The $\mathrm{H_{i}}$–$\mathrm{H_{i}}$ pair in cubic GaAs (charge 0, atom: Ga with 4 As at 2.44 to 2.49 Å, 2.3 Å from the defect) was studied in r2SCAN ΔSCF (remark: such values missed their lab check, which had only other elements; one k-point can split like atoms by about 0.3 eV), where its Ga 2p core-level shift relative to the perfect crystal equals 0.00 eV, its initial-state contribution to the Ga 2p core-level shift relative to the perfect crystal equals 0.00 eV and its core-hole screening component of the gallium 2p XPS chemical shift vs. the defect-free crystal equals 0.00 eV.
Within r2SCAN ΔSCF, a Ga atom (with a share of the trapped electrons; neighbours O at 1.86, 1.87 and 1.88 Å; nearest metal Ga at 2.40 Å; 2.53 Å from the defect) at an O vacancy holding one H (charge -1; as H on metal; the missing O was bonded to 1 In and 2 Ga; nearest metals Ga at 1.6 Å, In at 2.1 Å, Ga at 2.5 Å, Zn at 3.4 Å and In at 3.5 Å) in InGaZnO$_{4}$ in a low-density amorphous state at 5.53 g/cm³ (remark: not checked against measurements; a learned potential made the glass; metals trap two of the electrons, and in HSE06 such forms are almost never as stable as charge +1; includes a lasting rearrangement of the glass; without the cell's charged background, about 0.2 eV higher per unit of positive charge) is found to have a Ga 2p binding energy relative to the average for gallium in the defect-free film of -0.66 eV.
A Ga atom (neighbours O at 1.83, 1.84, 1.86 and 1.88 Å; nearest metal Zn at 2.88 Å) in In-Ga-Zn oxide (amorphous, 3:2:1 metal atomic ratio) (non-defective cell, melt-quench realization 1) was studied in r2SCAN ΔSCF (remark: not checked against measurements; a learned potential made the glass), where its Ga 2p binding energy relative to the average for gallium in the defect-free film equals 0.05 eV.
Within PBEsol ΔSCF on r2SCAN geometries, Ga on Si's site next to interstitial Na in diamond cubic Si (space group Fd-3m) (charge 0, atom: Ga with 4 Si at 2.33 to 2.48 Å and 1 Na at 2.50 Å, part of the defect) (remark: such values missed their lab check, which had only other elements; one k-point can split like atoms by about 0.3 eV) is found to have a Ga 2p core-level shift with respect to Ga_Si in the -1 charge state of 0.53 eV.
A Ga atom (with a share of the trapped electrons; neighbours O at 1.90, 1.92 and 1.93 Å; nearest metal Ga at 2.57 Å; 1.55 Å from the defect) at an O vacancy (charge 0; the missing O was bonded to 2 Ga and 1 Zn; nearest metals Ga at 1.5 Å, Ga at 1.8 Å, Zn at 2.7 Å, Ga at 3.4 Å and Zn at 3.5 Å) in amorphous In-Ga-Zn oxide (In:Ga:Zn = 1:3:2) was studied in LAK ΔSCF on r2SCAN geometries (remark: not checked against measurements; a learned potential made the glass), where its Ga 2p binding energy relative to the average for gallium in the defect-free film equals -0.27 eV.
Within LAK ΔSCF on r2SCAN geometries, a Ga atom (with a share of the trapped electrons; neighbours O at 1.87, 1.88 and 1.95 Å; nearest metal Ga at 2.44 Å; 1.71 Å from the defect) at an O vacancy holding one H (charge -1; as H on metal; the missing O was bonded to 3 Ga; nearest metals Ga at 1.5 Å, Ga at 1.7 Å, Ga at 2.2 Å, Ga at 2.9 Å and Ga at 3.4 Å) in Ga$_{2}$O$_{3}$ with an amorphous structure (remark: not checked against measurements; a learned potential made the glass; metals trap two of the electrons, and in HSE06 such forms are almost never as stable as charge +1; includes a lasting rearrangement of the glass; without the cell's charged background, about 0.2 eV higher per unit of positive charge) is found to have a Ga 2p binding energy relative to the average for gallium in the defect-free film of -0.55 eV.
A metal with a share of the trapped electrons at an O vacancy (charge 0) in amorphous In-Ga-Zn oxide (In:Ga:Zn = 1:3:6) was studied in HSE06 ΔSCF on r2SCAN geometries (remark: not checked against measurements; a learned potential made the glass; some sites may ionize in a larger cell; some sites include a lasting rearrangement of the glass), where its average Ga 2p chemical shift at 19 gallium sites from the mean gallium binding energy in the defect-free film equals -0.29 eV, its Ga 2p binding energy minus its mean value in the defect-free film (minimum over 19 Ga sites) equals -0.98 eV, its XPS binding-energy shift of Ga 2p from the gallium average in the defect-free film (highest value among 19 sites where the probed atom is Ga) equals 0.78 eV and its dispersion (1 s.d.) of gallium 2p core-level shifts among the 19 such sites occupied by gallium equals 0.39 eV.
A Ga atom (with a share of the trapped electrons; neighbours O at 1.82, 1.90 and 1.95 Å; nearest metal In at 2.71 Å; 1.67 Å from the defect) at an O vacancy (charge 0; the missing O was bonded to 1 In and 2 Ga; nearest metals In at 1.5 Å, Ga at 1.7 Å, Ga at 2.8 Å, Zn at 3.2 Å and Zn at 3.3 Å) in amorphous In-Ga-Zn oxide (In:Ga:Zn = 2:1:1) was studied in HSE06 ΔSCF on r2SCAN geometries (remark: not checked against measurements; a learned potential made the glass), where its Ga 2p binding energy relative to the average for gallium in the defect-free film equals -0.33 eV.
Within r2SCAN ΔSCF on HSE06 geometries, a Ga atom (bonded to 6 O at 1.94 to 2.08 Å; 7.0 Å into the β-Ga2O3 from the interface) in a stack of amorphous Al$_{2}$O$_{3}$ on ($\bar{2}$01) β-Ga$_{2}$O$_{3}$ (remark: atoms' shifts narrowly missed their lab check; one small model of the interface; the glass has partly ordered) is found to have a Ga 2p photoemission peak shift on the binding-energy scale, measured from the mean position inside the β-Ga$_{2}$O$_{3}$ of -0.07 eV.
A Ga atom (bonded to 1 H at 1.56 Å and 3 N at 1.97 to 1.99 Å; 0.8 Å into the GaN from the interface at the Ga face (0001) of GaN) in a stack of HfO$_{2}$-on-GaN heterostructure with (0001) substrate orientation was studied in PBEsol ΔSCF on HSE06 geometries (remark: atoms' shifts narrowly missed their lab check; one small model of the interface), where its Ga 2p CLS vs. mean BE inside GaN equals -0.19 eV, its ΔE$_{B}$(Ga 2p, initial state) relative to the GaN interior mean equals -0.18 eV and its final-state contribution to the Ga 2p core-level shift relative to the mean line inside the GaN equals -0.01 eV.
Within LAK ΔSCF on r2SCAN geometries, a Ga atom (with a share of the trapped electrons; neighbours O at 1.89, 1.97 and 2.01 Å; nearest metal Zn at 2.45 Å; 1.55 Å from the defect) at an O vacancy (charge 0; the missing O was bonded to 1 Ga and 3 Zn; nearest metals Zn at 1.5 Å, Ga at 1.6 Å, Zn at 2.2 Å, Zn at 2.6 Å and Zn at 2.8 Å) in amorphous In-Ga-Zn oxide (In:Ga:Zn = 1:1:4) (remark: not checked against measurements; a learned potential made the glass; includes a lasting rearrangement of the glass) is found to have a Ga 2p binding energy relative to the average for gallium in the defect-free film of -0.24 eV.
Within HSE06 ΔSCF, a Ga atom (bonded to 4 N at 1.89 to 2.20 Å; 2.0 Å from the defect's centre; 3.2 Å into the GaN from the interface at the N face (000-1) of GaN) at interstitial H (charge +1; 5.2 Å into the GaN from the interface at the N face (000-1) of GaN) in a stack of GaN with SiO$_{2}$ films on its polar faces (remark: atoms' shifts narrowly missed their lab check; one small model of the interface) is found to have a Ga 2p XPS chemical shift relative to the average binding energy inside defect-free GaN of 1.10 eV.
A Ga atom (with a share of the trapped electrons; neighbours O at 1.91, 1.94 and 2.02 Å; nearest metal In at 2.91 Å; 1.58 Å from the defect) at an O vacancy (charge 0; the missing O was bonded to 2 In and 1 Ga; nearest metals Ga at 1.6 Å, In at 2.2 Å, In at 2.6 Å, Ga at 3.0 Å and In at 3.6 Å) in amorphous In-Ga oxide (In:Ga = 3:1) was studied in r2SCAN ΔSCF (remark: not checked against measurements; a learned potential made the glass), where its Ga 2p binding energy relative to the average for gallium in the defect-free film equals -0.36 eV.
Within r2SCAN ΔSCF, the nearest metal to an H on metal at an O vacancy holding one H (charge +1) in In-Ga-Zn oxide (amorphous, 5:1:3 metal atomic ratio) (remark: not checked against measurements; a learned potential made the glass; without the cell's charged background, about 0.2 eV higher per unit of positive charge) is found to have an average Ga 2p chemical shift at 4 gallium sites from the mean gallium binding energy in the defect-free film of 0.43 eV, a Ga 2p binding energy minus its mean value in the defect-free film (minimum over 4 Ga sites) of 0.19 eV and a XPS binding-energy shift of Ga 2p from the gallium average in the defect-free film (highest value among 4 sites where the probed atom is Ga) of 0.69 eV.
Within LAK ΔSCF on r2SCAN geometries, a Ga atom (neighbours O at 1.88, 1.91, 1.93, 2.01 and 2.02 Å; nearest metal Ga at 3.13 Å) in non-crystalline Ga-Zn oxide of metal composition Ga:Zn = 1:1 (non-defective cell, melt-quench realization 2) (remark: not checked against measurements; a learned potential made the glass) is found to have a Ga 2p binding energy relative to the average for gallium in the defect-free film of -0.12 eV.
A Ga atom (neighbours O at 1.84, 1.84, 1.87 and 1.87 Å; nearest metal Zn at 2.86 Å; 3.72 Å from the defect) at interstitial H (charge +1; as a hydroxyl; nearest metals Zn at 2.3 Å, Zn at 2.3 Å, Zn at 2.5 Å, In at 2.6 Å and In at 2.7 Å) in In-Ga-Zn oxide (amorphous, 3:1:2 metal atomic ratio) was studied in LAK ΔSCF on r2SCAN geometries (remark: not checked against measurements; a learned potential made the glass; without the cell's charged background, about 0.2 eV higher per unit of positive charge), where its Ga 2p binding energy relative to the average for gallium in the defect-free film equals -0.02 eV.
Within r2SCAN ΔSCF, a metal with a share of the trapped electrons at an O vacancy (charge 0) in In-Ga-Zn oxide (amorphous, 5:1:6 metal atomic ratio) (remark: not checked against measurements; a learned potential made the glass; some sites may ionize in a larger cell; some sites include a lasting rearrangement of the glass) is found to have an average Ga 2p chemical shift at 6 gallium sites from the mean gallium binding energy in the defect-free film of -0.51 eV, a Ga 2p binding energy minus its mean value in the defect-free film (minimum over 6 Ga sites) of -0.90 eV, a XPS binding-energy shift of Ga 2p from the gallium average in the defect-free film (highest value among 6 sites where the probed atom is Ga) of -0.31 eV, a dispersion (1 s.d.) of gallium 2p core-level shifts among the 6 such sites occupied by gallium of 0.21 eV, an average In 3d chemical shift at 15 indium sites from the mean indium binding energy in the defect-free film of -0.29 eV and an In 3d binding energy minus its mean value in the defect-free film (minimum over 15 In sites) of -0.73 eV.
A Ga atom (neighbours O at 1.84, 1.93, 1.94, 1.97 and 1.99 Å; nearest metal Ga at 3.02 Å; 2.48 Å from the defect) at interstitial H (charge +1; as a hydroxyl; nearest metals Ga at 2.5 Å, Ga at 2.5 Å, Ga at 2.7 Å, Ga at 3.3 Å and Ga at 3.5 Å) in amorphous In-Ga oxide (In:Ga = 1:2) was studied in HSE06 ΔSCF on r2SCAN geometries (remark: not checked against measurements; a learned potential made the glass; without the cell's charged background, about 0.2 eV higher per unit of positive charge), where its Ga 2p binding energy relative to the average for gallium in the defect-free film equals 0.23 eV.
A Ga atom (bonded to 5 O at 1.79 to 2.21 Å; 1.0 Å into the amorphous InGaZn4O7 from the interface) in a stack of a-Al$_{2}$O$_{3}$/a-InGaZn$_{4}$O$_{7}$ stack was studied in PBEsol ΔSCF on HSE06 geometries (remark: atoms' shifts narrowly missed their lab check; one small model of the interface), where its Ga 2p XPS peak shift towards higher binding energy from the average position inside the amorphous InGaZn$_{4}$O$_{7}$ equals -0.14 eV, its Ga 2p binding-energy shift in the initial-state approximation, referenced to the mean line inside the amorphous InGaZn$_{4}$O$_{7}$ layer equals -0.31 eV and its final-state screening component of the Ga 2p XPS shift from the mean line in the bulk-like region of the amorphous InGaZn$_{4}$O$_{7}$ equals 0.17 eV.
A Ga atom (neighbours O at 1.81, 1.81 and 1.91 Å; H at 1.60 Å; nearest metal Zn at 2.72 Å; 1.6 Å from the defect) at an O vacancy holding two H (charge 0; as two H on metals; the missing O was bonded to 1 In, 2 Ga and 1 Zn; nearest metals Ga at 1.8 Å, Ga at 2.1 Å, In at 2.1 Å, Zn at 2.6 Å and Zn at 3.6 Å) in In-Ga-Zn oxide (amorphous, 1:2:1 metal atomic ratio) was studied in LAK ΔSCF on r2SCAN geometries (remark: not checked against measurements; a learned potential made the glass), where its Ga 2p binding energy relative to the average for gallium in the defect-free film equals -0.05 eV.
Within r2SCAN ΔSCF, a Ga atom (neighbours O at 1.83, 1.84, 1.87 and 1.90 Å; nearest metal Ga at 2.87 Å; 2.75 Å from the defect) at interstitial H (charge +1; as a hydroxyl; nearest metals Ga at 2.5 Å, In at 2.7 Å, Ga at 2.8 Å, In at 3.1 Å and Ga at 3.2 Å) in In-Ga-Zn oxide (amorphous, 1:4:1 metal atomic ratio) (remark: not checked against measurements; a learned potential made the glass; without the cell's charged background, about 0.2 eV higher per unit of positive charge) is found to have a Ga 2p binding energy relative to the average for gallium in the defect-free film of 0.12 eV.
Within LAK ΔSCF on r2SCAN geometries, a Ga atom (neighbours O at 1.82, 1.88 and 1.94 Å; H at 1.58 Å; nearest metal Zn at 2.88 Å; 1.58 Å from the defect) at interstitial H (charge -1; as H on metal; nearest metals Ga at 1.6 Å, Ga at 1.9 Å, Ga at 2.6 Å, Zn at 2.7 Å and Zn at 3.2 Å) in non-crystalline Ga-Zn oxide of metal composition Ga:Zn = 2:1 (remark: not checked against measurements; a learned potential made the glass; usually not the lowest form at this charge; without the cell's charged background, about 0.2 eV higher per unit of positive charge) is found to have a Ga 2p binding energy relative to the average for gallium in the defect-free film of 0.22 eV.
A Ga atom (bonded to 4 N at 1.94 to 1.95 Å; 6.1 Å into the GaN from the interface at the Ga face (0001) of GaN) in a stack of Al2SiO5 on GaN(0001) was studied in PBEsol ΔSCF on HSE06 geometries (remark: atoms' shifts narrowly missed their lab check; one small model of the interface), where its Ga 2p CLS vs. mean BE inside GaN equals 0.00 eV, its ΔE$_{B}$(Ga 2p, initial state) relative to the GaN interior mean equals 0.00 eV and its final-state contribution to the Ga 2p core-level shift relative to the mean line inside the GaN equals 0.00 eV.
A Ga atom (bonded to 3 As at 2.37 to 2.42 Å; 3.3 Å from the defect's centre; 3.9 Å into the In0.5Ga0.5As from the interface) at an As vacancy (charge +3; 1.9 Å into the In0.5Ga0.5As from the interface) in a stack of Al2O3 on cation-terminated In0.5Ga0.5As(001) was studied in HSE06 ΔSCF (remark: atoms' shifts narrowly missed their lab check; one small model of the interface; the alloy is an ordered stand-in; includes a wider rearrangement of the stack; a bond of the stack has broken), where its Ga 2p XPS chemical shift relative to the average binding energy inside defect-free In$_{0.5}$Ga$_{0.5}$As equals 0.97 eV.